Calculated properties

| formula | space group | case | functional | remark | result |
|---|---|---|---|---|---|
| single La interstitial in densified amorphous SiO$_{2}$ | - | mean over cells' lowest sites | DD-PBE0 on r2SCAN geometries | not checked against measurements; the glass is a bond-switching model | E(+3/+1) - E$_{VBM}$ 5.18 eV |
| aluminum nitride | - | point defect As$_\text{Al}$, net spin 0 μB at charge +2 and 1 μB at charge +1 | HSE06 | one charge is never the lowest (negative U) | E(+2/+1) - E$_{VBM}$ 3.61 eV; E$_{CBM}$ - E(+2/+1) 1.99 eV |
| hexagonal lanthana | - | point defect N$_\text{O}$, net spin 0 μB at charge +7 and 1 μB at charge +6, in a metastable form at charge +6 | HSE06 | it has rearranged away from the named sites; one charge is never the lowest (negative U); an unsure charge correction | E(+7/+6) - E$_{VBM}$ 3.70 eV; E$_{CBM}$ - E(+7/+6) 1.54 eV |
| zinc-blende AlAs | F-43m | Si on Al's site next to a vacancy of Al, in its lowest form at each charge | DD-r2SCAN | the spin is unsure; not checked against measurements | E(0/-1) - E$_{VBM}$ 0.91 eV; rate of change with pressure of E$_{T}$ − E$_{V}$ for the (0/-1) level -12 meV/GPa; pressure coefficient of the energy separation from the (0/-1) level up to the CBM -6 meV/GPa |
| α-quartz germania | P3$_{1}$21, no. 152 | point defect Li$_\text{Ge}$ | DD-RSH-CAM | not converged with the cell's size; the host's gap may be too wide | E(+3/+2) - E$_{VBM}$ 3.18 eV; E$_{CBM}$ - E(+3/+2) 5.20 eV |
| α-quartz SiO2 | P3221 | C on Si's site next to a vacancy of O, net spin 1 μB at charge +1 and 0 μB at charge 0, in a metastable form at charge 0 | r²SCAN | one charge is never the lowest (negative U); this method missed its lab check | E(+1/0) - E$_{VBM}$ 2.57 eV; E$_{CBM}$ - E(+1/0) 4.04 eV |
| ordered In$_{0.5}$Al$_{0.5}$P | P$\bar{4}$m2, no. 115 | point defect Ba$_\text{Al}$ | r2SCAN with HSE06 band edges + a polaron self-interaction correction | may be too deep; this method missed its lab check | E(0/-1) - E$_{VBM}$ 0.84 eV; E$_{CBM}$ - E(0/-1) 1.43 eV |
| m-hafnia | - | nearest-neighbor Ca$_\text{Hf}$–V$_\text{O}$ pair, in its lowest form at each charge | HSE06 | its two charges lie on unlike sites or axes; not checked against measurements | E(0/-1) - E$_{VBM}$ 4.31 eV; rate of change with pressure of E$_{T}$ − E$_{V}$ for the (0/-1) level 1 meV/GPa; pressure coefficient of the energy separation from the (0/-1) level up to the CBM -1 meV/GPa |
| zinc telluride | - | point defect Co$_\text{Zn}$, in its lowest form at each charge | r²SCAN | not checked against measurements | E(0/-1) - E$_{VBM}$ 1.20 eV; rate of change with pressure of E$_{T}$ − E$_{V}$ for the (0/-1) level -24 meV/GPa; pressure coefficient of the energy separation from the (0/-1) level up to the CBM 125 meV/GPa |
| BiSbTe$_{3}$ | P2/m, no. 10 | point defect Ni$_\text{i}$, an ordered alloy | HSE06 | an unsure finite-size correction; a lower state may be missing; spin-orbit coupling matters here, and is left out; less sure for a partly filled d or f shell; a charge may not be stable; this method missed its lab check | E(+2/+1) - E$_{VBM}$ 0.27 eV; E$_{CBM}$ - E(+2/+1) 0.37 eV; E(+1/0) - E$_{VBM}$ 0.48 eV; E$_{CBM}$ - E(+1/0) 0.16 eV |
| IGZO | P2/m, no. 10 | nearest-neighbor Hf$_\text{In}$–O$_\text{i}$ pair, with its cations ordered, on the In site with 6 O neighbours at a mean 2.19 Å, net spin 1 μB at charge +2 and 0 μB at charge +1 | DD-r2SCAN | - | E(+2/+1) - E$_{VBM}$ 1.06 eV; E$_{CBM}$ - E(+2/+1) 3.02 eV |
| F on Se's site in free-standing monolayer GeSe (puckered) | - | - | HSE06 | the defect holds the carrier little better than the perfect sheet does; the same atoms are lower as another defect; an unsure charge correction; such values missed their lab check | E(-1/-2) - E$_{VBM}$ 2.14 eV; E$_{CBM}$ - E(-1/-2) -0.23 eV; (-1/-2) charge transition level relative to the vacuum level -2.98 eV |
| HfZrO4 | Cmmm | Li on Zr's site | DD-RSH-CAM | - | E(+3/+2) - E$_{VBM}$ 0.79 eV; E$_{CBM}$ - E(+3/+2) 5.73 eV; E(+2/+1) - E$_{VBM}$ 1.80 eV; E$_{CBM}$ - E(+2/+1) 4.73 eV; E(+1/-3) - E$_{VBM}$ 2.03 eV; E$_{CBM}$ - E(+1/-3) 4.50 eV |
| silicon | - | nearest-neighbor Sb$_\text{Si}$–C$_\text{i}$ pair, in its lowest form at each charge | r²SCAN | one charge would lose its carrier to a band | E(0/-1) - E$_{VBM}$ 0.78 eV; rate of change with pressure of E$_{T}$ − E$_{V}$ for the (0/-1) level -16 meV/GPa; pressure coefficient of the energy separation from the (0/-1) level up to the CBM -2 meV/GPa |
| zinc-blende GaAs | F-43m | S on As's site next to a vacancy of Ga, net spin 1 μB at charge -1 and 0 μB at charge -2 | HSE06 | - | E(-1/-2) - E$_{VBM}$ 0.49 eV; E$_{CBM}$ - E(-1/-2) 0.86 eV |
| wurtzite GaN | P63mc | Ca on Ga's site next to P on N's site, net spin 1 μB at charge +2 and 0 μB at charge +1, in a metastable form at charge +1 | DD-r2SCAN | it has rearranged away from the named sites; one charge is never the lowest (negative U) | E(+2/+1) - E$_{VBM}$ 0.99 eV; E$_{CBM}$ - E(+2/+1) 2.70 eV |
| ordered Ga$_{0.5}$Al$_{0.5}$Sb | P$\bar{4}$m2, no. 115 | point defect Zn$_\text{i}$, an ordered alloy | HSE06 | a lower state may be missing; spin-orbit coupling matters here, and is left out; this method missed its lab check | E(+1/0) - E$_{VBM}$ 0.90 eV; E$_{CBM}$ - E(+1/0) 0.19 eV |
| ordered Ga$_{0.75}$Al$_{0.25}$P | P$\bar{4}$3m, no. 215 | point defect Ce$_\text{Al}$, an ordered alloy | r2SCAN with HSE06 band edges | less sure for a partly filled d or f shell; not checked against measurements | E(+1/0) - E$_{VBM}$ 0.56 eV; E$_{CBM}$ - E(+1/0) 1.73 eV |
| ordered Ga$_{0.125}$Al$_{0.875}$N | Cm, no. 8 | point defect Ar$_\text{i}$, an ordered alloy | G₀W₀@r2SCAN + r2SCAN relaxation energies | the carriers may be the host's own; a lower state may be missing; the guest may have taken a host atom's site; an unsure finite-size correction; a charge may not be stable; the host's gap may be too narrow; not converged with the cell's size; not checked against measurements | E(+3/+2) - E$_{VBM}$ 0.69 eV |
| ordered PbZr$_{0.5}$Ti$_{0.5}$O$_{3}$ | R3m, no. 160 | point defect Ag$_\text{Zr}$ | DD-RSH-CAM | less sure for a partly filled d or f shell; a charge may not be stable | E(+4/+3) - E$_{VBM}$ 0.25 eV; E$_{CBM}$ - E(+4/+3) 4.16 eV |
| rhombohedral BTO | - | point defect Zn$_\text{i}$ | DD-RSH-CAM | a lower state may be missing; this method missed its lab check | E(+2/+1) - E$_{VBM}$ 3.71 eV; E$_{CBM}$ - E(+2/+1) 1.48 eV |
| free-standing 2H-WS$_{2}$ monolayer containing Fe_W beside V_S | - | - | HSE06 | a charge is only barely stable; such values missed their lab check | E(+1/0) - E$_{VBM}$ 0.14 eV; E$_{CBM}$ - E(+1/0) 2.22 eV; (+1/0) charge transition level relative to the vacuum level -5.97 eV |
| silicon carbodiimide nitride | Aea2, no. 41 | point defect Ba$_\text{Si}$ | G₀W₀@r2SCAN + r2SCAN relaxation energies | the host's gap may be too narrow; not converged with the cell's size; not checked against measurements | E(-1/-2) - E$_{VBM}$ 2.42 eV |
| zinc-blende silicon carbide | - | point defect Ag$_\text{Si}$, in its lowest form at each charge | DD-r2SCAN | not checked against measurements | E(+1/0) - E$_{VBM}$ 0.52 eV; rate of change with pressure of E$_{T}$ − E$_{V}$ for the (+1/0) level 4 meV/GPa; pressure coefficient of the energy separation from the (+1/0) level up to the CBM -6 meV/GPa |
| boron carbide | Cm, no. 8 | point defect Cl$_\text{C}$, on the 2a site with 4 B neighbours at a mean 1.56 Å | r2SCAN with HSE06 band edges | an unsure finite-size correction; the host's gap may be too narrow | E(+3/+2) - E$_{VBM}$ 1.79 eV; E$_{CBM}$ - E(+3/+2) 2.00 eV |
| B-tantala | C2/c, no. 15 | point defect Co$_\text{Ta}$ | r2SCAN with HSE06 band edges | less sure for a partly filled d or f shell; a charge may not be stable; the host's gap is unsure; this method missed its lab check | E(0/-1) - E$_{VBM}$ 1.47 eV; E$_{CBM}$ - E(0/-1) 3.27 eV; E(-1/-2) - E$_{VBM}$ 1.67 eV; E$_{CBM}$ - E(-1/-2) 3.07 eV |
| anatase TiO2 | I41/amd | N on O's site, net spin 1 μB at charge +2 and 0 μB at charge +1, in a metastable form at charge +2 | r²SCAN | one charge is never the lowest (negative U); this method missed its lab check | E(+2/+1) - E$_{VBM}$ 1.63 eV; E$_{CBM}$ - E(+2/+1) 0.89 eV |
| Ga adatom on a freestanding 2H-MoS$_{2}$ monolayer | - | - | rev-vdW-DF2 | depends on the cell's size; a carrier spreads over the cell; such values missed their lab check | E(+1/0) - E$_{VBM}$ 1.33 eV; E$_{CBM}$ - E(+1/0) 0.40 eV; (+1/0) charge transition level relative to the vacuum level -4.83 eV |